First-principles data

Sr2RuFeO6 [P4/mmm], +0.75% uniaxial strain along [110]
functional: MACE-MPA-0 (machine-learned potential)
elastic strain energy: 0.390 meV per atom
σ_uniaxial (tensile > 0): 1.307 GPa